Calculated properties

[r2SCAN+D4] ScGeTe4 (space group Cmc21), (021) surface: surface energy γ = 0.21 J m-2